Relaxed structures from a DFT study of these cases:
- atomic P on the Sc-terminated ScSi(010) surface; axes c < a < b, 1.7 P atoms/nm²
- subsurface interstitial P under the Sc-terminated ScSi(010) surface; axes c < a < b, 1.7 P atoms/nm²
- inward diffusion of P at the Sc-terminated ScSi(010) surface; axes c < a < b, 1.7 P atoms/nm²
- outward diffusion of P at the Sc-terminated ScSi(010) surface; axes c < a < b, 1.7 P atoms/nm²
- the transition state for diffusion of P into the Sc-terminated ScSi(010) surface; axes c < a < b, 1.7 P atoms/nm²

They can include metastable forms, forms that only their symmetry keeps from distorting, and reference structures, such as a clean host or a free molecule. Many lattices were held, and may come from another functional. Learned potentials proposed many of the starting structures, and made any amorphous part.

A slab (1 P, 24 Sc and 24 Si atoms), relaxed in rev-vdW-DF2 with the first 16 atoms held:
49
Lattice="7.9506 0 0 -3.9753 7.3165 0 0 0 26.1" pbc="T T F"
Sc 1.988 2.744 5.5
Sc 5.963 2.744 5.5
Sc -1.988 6.402 5.5
Sc 1.988 6.402 5.5
Si 0 0.915 6.062
Si 3.975 0.915 6.062
Si 0 4.573 6.062
Si 3.975 4.573 6.062
Si 0 2.744 7.682
Si 3.975 2.744 7.682
Si 0 6.402 7.682
Si 3.975 6.402 7.682
Sc 1.988 0.915 8.244
Sc 5.963 0.915 8.244
Sc -1.988 4.573 8.244
Sc 1.988 4.573 8.244
Sc -0.001 2.744 10.431
Sc 3.974 2.744 10.427
Sc -0.001 6.402 10.429
Sc 3.974 6.403 10.429
Si 1.985 0.914 10.999
Si 5.963 0.914 10.999
Si -1.988 4.574 10.999
Si 1.985 4.574 10.999
Si 1.984 2.745 12.604
Si 5.963 2.744 12.604
Si -1.989 6.402 12.617
Si 1.986 6.402 12.617
Sc -0.001 0.915 13.195
Sc 3.974 0.91 13.162
Sc -0.002 4.574 13.195
Sc 3.974 4.579 13.162
Sc 1.949 2.745 15.351
Sc 5.997 2.745 15.351
Sc -1.99 6.403 15.379
Sc 1.985 6.403 15.379
Si 3.973 0.834 15.877
Si 3.973 4.656 15.877
Si -0.003 0.911 15.981
Si -0.003 4.58 15.982
Si 3.973 2.745 17.187
Si -0.002 2.745 17.638
Si -0.002 6.361 17.645
Si 3.973 6.446 17.643
Sc 2.101 1.004 18.111
Sc 5.845 1.004 18.111
Sc -2.105 4.487 18.11
Sc 2.101 4.487 18.11
P 3.973 2.747 19.395

A slab (1 P, 24 Sc and 24 Si atoms), relaxed in rev-vdW-DF2 with the first 16 atoms held:
49
Lattice="7.9506 0 0 -3.9753 7.3165 0 0 0 26.1" pbc="T T F"
Sc 1.988 2.744 5.5
Sc 5.963 2.744 5.5
Sc -1.988 6.402 5.5
Sc 1.988 6.402 5.5
Si 0 0.915 6.062
Si 3.975 0.915 6.062
Si 0 4.573 6.062
Si 3.975 4.573 6.062
Si 0 2.744 7.682
Si 3.975 2.744 7.682
Si 0 6.402 7.682
Si 3.975 6.402 7.682
Sc 1.988 0.915 8.244
Sc 5.963 0.915 8.244
Sc -1.988 4.573 8.244
Sc 1.988 4.573 8.244
Sc -0.002 2.743 10.431
Sc 3.974 2.743 10.429
Sc -0.002 6.401 10.429
Sc 3.974 6.4 10.429
Si 1.984 0.912 10.999
Si 5.963 0.912 10.999
Si -1.988 4.573 10.999
Si 1.984 4.573 10.999
Si 1.981 2.743 12.605
Si 5.966 2.742 12.605
Si -1.989 6.4 12.617
Si 1.986 6.4 12.617
Sc -0.002 0.914 13.193
Sc 3.973 0.909 13.159
Sc -0.002 4.57 13.193
Sc 3.973 4.575 13.16
Sc 1.979 2.74 15.353
Sc 5.964 2.74 15.353
Sc -1.991 6.398 15.384
Sc 1.984 6.398 15.384
Si 3.972 0.838 15.858
Si 3.971 4.641 15.859
Si -0.004 0.911 15.973
Si -0.004 4.568 15.974
P 3.971 2.739 17.232
Si -0.004 2.739 17.628
Si -0.003 6.35 17.645
Si 3.971 6.445 17.643
Sc 2.105 1.007 18.103
Sc 5.838 1.007 18.103
Sc -2.113 4.471 18.104
Sc 2.105 4.471 18.104
Si 3.972 2.738 19.484

A slab (1 P, 24 Sc and 24 Si atoms), relaxed in rev-vdW-DF2 with the first 16 atoms held:
49
Lattice="7.9506 0 0 -3.9753 7.3165 0 0 0 26.1" pbc="T T F"
Sc 1.988 2.744 5.5
Sc 5.963 2.744 5.5
Sc -1.988 6.402 5.5
Sc 1.988 6.402 5.5
Si 0 0.915 6.062
Si 3.975 0.915 6.062
Si 0 4.573 6.062
Si 3.975 4.573 6.062
Si 0 2.744 7.682
Si 3.975 2.744 7.682
Si 0 6.402 7.682
Si 3.975 6.402 7.682
Sc 1.988 0.915 8.244
Sc 5.963 0.915 8.244
Sc -1.988 4.573 8.244
Sc 1.988 4.573 8.244
Sc 0.012 2.753 10.453
Sc 3.96 2.753 10.453
Sc 0.012 6.393 10.453
Sc 3.959 6.393 10.453
Si 1.986 0.898 10.959
Si 5.961 0.932 10.958
Si -1.99 4.574 10.98
Si 1.986 4.573 10.974
Si 1.986 2.715 12.602
Si 5.961 2.66 12.612
Si 1.986 6.433 12.601
Si -1.989 6.486 12.612
Sc -0.002 0.915 13.248
Sc 3.973 0.915 13.248
Sc -0.247 4.573 13.205
Sc 4.217 4.573 13.205
P 1.985 4.574 14.027
Sc 5.96 2.762 15.471
Sc -1.991 6.387 15.471
Sc 1.984 2.679 15.573
Sc 1.984 6.47 15.573
Si -0.004 0.916 16.054
Si 3.972 0.916 16.054
Si -0.047 4.574 16.092
Si 4.015 4.575 16.091
Si -0.02 2.745 17.749
Si 3.988 2.746 17.748
Si -0.02 6.403 17.749
Si 3.988 6.402 17.749
Sc 1.984 0.924 18.135
Sc 5.96 0.907 18.135
Sc 1.984 4.574 18.123
Sc -1.991 4.574 18.214

A slab (1 P, 24 Sc and 24 Si atoms), relaxed in rev-vdW-DF2 with the first 16 atoms held:
49
Lattice="7.9506 0 0 -3.9753 7.3165 0 0 0 26.1" pbc="T T F"
Sc 1.988 2.744 5.5
Sc 5.963 2.744 5.5
Sc -1.988 6.402 5.5
Sc 1.988 6.402 5.5
Si 0 0.915 6.062
Si 3.975 0.915 6.062
Si 0 4.573 6.062
Si 3.975 4.573 6.062
Si 0 2.744 7.682
Si 3.975 2.744 7.682
Si 0 6.402 7.682
Si 3.975 6.402 7.682
Sc 1.988 0.915 8.244
Sc 5.963 0.915 8.244
Sc -1.988 4.573 8.244
Sc 1.988 4.573 8.244
Sc 0 2.741 10.428
Sc 3.971 2.741 10.428
Sc -0.004 6.406 10.428
Sc 3.976 6.406 10.428
Si 1.986 0.915 11.026
Si 5.961 0.915 11.026
Si 1.986 4.549 10.965
Si -1.99 4.598 10.966
Si 1.986 2.739 12.634
Si 5.961 2.805 12.552
Si 1.985 6.343 12.551
Si -1.989 6.409 12.634
Sc -0.036 0.916 13.207
Sc 4.008 0.916 13.207
Sc -0.002 4.574 13.19
Sc 3.973 4.574 13.189
P 5.961 0.918 15.116
Sc 5.961 3.22 15.304
Sc 1.985 5.932 15.302
Sc 1.986 2.784 15.418
Sc -1.99 6.37 15.418
Si 0.137 0.92 15.961
Si 3.835 0.918 15.962
Si -0.002 4.577 16.108
Si 3.973 4.577 16.108
Si -0.015 2.757 17.717
Si 3.987 2.757 17.716
Si 0.012 6.398 17.718
Si 3.96 6.397 17.717
Sc 5.962 0.919 17.821
Sc 1.985 0.919 18.053
Sc -1.99 4.602 18.128
Sc 1.986 4.552 18.127

A slab (1 P, 24 Sc and 24 Si atoms), relaxed in rev-vdW-DF2 with the first 16 atoms held:
49
Lattice="7.9506 0 0 -3.9753 7.3165 0 0 0 26.1" pbc="T T F"
Sc 1.988 2.744 5.5
Sc 5.963 2.744 5.5
Sc -1.988 6.402 5.5
Sc 1.988 6.402 5.5
Si 0 0.915 6.062
Si 3.975 0.915 6.062
Si 0 4.573 6.062
Si 3.975 4.573 6.062
Si 0 2.744 7.682
Si 3.975 2.744 7.682
Si 0 6.402 7.682
Si 3.975 6.402 7.682
Sc 1.988 0.915 8.244
Sc 5.963 0.915 8.244
Sc -1.988 4.573 8.244
Sc 1.988 4.573 8.244
Sc -0.001 2.741 10.443
Sc 3.974 2.741 10.398
Sc -0.001 6.392 10.44
Sc 3.974 6.406 10.44
Si 2.003 0.908 10.999
Si 5.945 0.908 10.999
Si -2.006 4.573 10.999
Si 2.002 4.573 10.999
Si 2.045 2.74 12.587
Si 5.901 2.741 12.587
Si -1.989 6.398 12.635
Si 1.986 6.398 12.635
Sc -0.002 0.85 13.118
Sc -0.002 4.631 13.117
Sc 3.974 0.917 13.242
Sc 3.974 4.565 13.241
P 0 2.74 14.678
Sc 2.238 2.742 15.484
Sc 5.712 2.743 15.483
Sc -1.988 6.4 15.459
Sc 1.987 6.4 15.459
Si 3.975 0.821 16.086
Si -0.001 0.891 16.088
Si 0 4.592 16.086
Si 3.975 4.665 16.083
Si 3.976 2.741 17.743
Si -0.001 2.741 17.795
Si -0.001 6.426 17.86
Si 3.975 6.372 17.858
Sc 1.962 0.919 18.125
Sc 5.988 0.919 18.125
Sc -1.961 4.562 18.123
Sc 1.961 4.562 18.122

A slab (1 P, 24 Sc and 24 Si atoms), relaxed in rev-vdW-DF2 with the first 16 atoms held:
49
Lattice="7.9506 0 0 -3.9753 7.3165 0 0 0 26.1" pbc="T T F"
Sc 1.988 2.744 5.5
Sc 5.963 2.744 5.5
Sc -1.988 6.402 5.5
Sc 1.988 6.402 5.5
Si 0 0.915 6.062
Si 3.975 0.915 6.062
Si 0 4.573 6.062
Si 3.975 4.573 6.062
Si 0 2.744 7.682
Si 3.975 2.744 7.682
Si 0 6.402 7.682
Si 3.975 6.402 7.682
Sc 1.988 0.915 8.244
Sc 5.963 0.915 8.244
Sc -1.988 4.573 8.244
Sc 1.988 4.573 8.244
Sc -0.001 2.74 10.424
Sc 3.974 2.746 10.431
Sc -0.001 6.403 10.429
Sc 3.974 6.4 10.434
Si 1.99 0.91 10.999
Si 5.958 0.91 10.999
Si -1.987 4.575 10.997
Si 1.984 4.575 10.997
Si 1.986 2.744 12.597
Si 5.961 2.744 12.597
Si -1.983 6.401 12.627
Si 1.98 6.401 12.627
Sc -0.002 0.897 13.155
Sc 3.974 0.927 13.196
Sc -0.002 4.573 13.167
Sc 3.974 4.574 13.186
Sc 1.991 2.775 15.329
Sc 5.953 2.774 15.329
Sc -1.936 6.398 15.397
Sc 1.931 6.398 15.397
P -0.003 4.586 15.795
Si -0.003 0.853 15.86
Si 3.972 0.944 15.99
Si 3.972 4.614 15.957
Si -0.003 2.76 17.237
Si 3.973 2.802 17.608
Si 3.973 6.4 17.624
Si -0.003 6.561 17.766
Sc 1.887 1.057 18.125
Sc 6.058 1.057 18.125
Sc -1.868 4.542 18.084
Sc 1.862 4.542 18.084
Si -0.002 2.855 19.509
